DFT results

formula & system & method & remark & energy cost of removal at the easiest site found, with any ligands abstracted from the surface [eV] \\
\hline
initially bare Nb(110), after adsorbing 13.0 I per nm² & removal of one surface atom as NbI2(g), 0.92 nm² cell & rev-vdW-DF2//r²SCAN+rVV10 & not checked against measurements; a rebuilt layer, which a real surface needn't reach; an upper bound & 3.98 \\